DFT results

Compound; Symmetry; System; Theory; Remark; Result
Mg3CdS4; P-43m; -1.5% biaxial strain in the (111) plane; LDA; -; harmonic average of the effective mass of holes over crystal directions 0.572 m₀
WMoS4; R3m, No. 160; -; GFN1-xTB (tight binding); doubtful: it relaxed to a cell whose proportions differ from the given one's by over 8%; harmonic average of the effective mass of holes over crystal directions 0.663 m₀
Al3As2Sb; P3m1, No. 156; -; rSCAN; -; harmonic average of the effective mass of holes over crystal directions 0.253 m₀
Ta3BiN4O4; Cm; -; PBEsol; doubtful; harmonic average of the effective mass of holes over crystal directions 1.139 m₀
Ba2TiSnO6; P4/mmm, No. 123; +4.5% strain along [110], no Poisson relaxation; PBEsol; -; "harmonic average of the effective mass of holes over crystal directions 1.133 m₀; strain energy 22.48 meV/atom; axial stress under uniaxial loading (tensile positive) 11.91 GPa"
Sc2AlBN4; Cm; -; rev-vdW-DF2; doubtful; harmonic average of the effective mass of holes over crystal directions 1.160 m₀
KScHf2O6; Amm2, No. 38; -; PBEsol; -; harmonic average of the effective mass of holes over crystal directions 1.755 m₀
SnPtS4; C2/m, No. 12; -; LDA; doubtful: the gap is so narrow that the bands may be inverted; harmonic average of the effective mass of holes over crystal directions 0.439 m₀
ZrGeO4; I-4m2, No. 119; at 8 GPa; r²SCAN; -; harmonic average of the effective mass of holes over crystal directions 4.359 m₀
Li2TaVSe6; R3, No. 146; -; PBEsol; doubtful: the gap is so narrow that the bands may be inverted; harmonic average of the effective mass of holes over crystal directions 0.327 m₀
Ga5Al3Se8; P3m1, No. 156; (0001) biaxial strain, ε = -1%; PBE+D3(BJ); -; "harmonic average of the effective mass of holes over crystal directions 0.339 m₀; strain energy 1.761 meV/atom; average in-plane normal stress (+ tensile, − compressive) -1.173 GPa"
Zn2TiSnO6; R3, No. 146; -; PBEsol; doubtful; harmonic average of the effective mass of holes over crystal directions 2.722 m₀
HfZr2O6; P-3m1, No. 164; -; PBEsol; -; harmonic average of the effective mass of holes over crystal directions 0.703 m₀
InAl3P4; Pm, No. 6; at 1.5 GPa; GLLB-SC; -; harmonic average of the effective mass of holes over crystal directions 0.438 m₀
YInAlGaO6; R3, No. 146; (0001) biaxial strain, ε = -0.5%; PBEsol; -; "harmonic average of the effective mass of holes over crystal directions 2.307 m₀; strain energy 0.720 meV/atom; average in-plane normal stress (+ tensile, − compressive) -2.137 GPa"
ScYN2; P3m1, No. 156; -; PBEsol; -; harmonic average of the effective mass of holes over crystal directions 0.433 m₀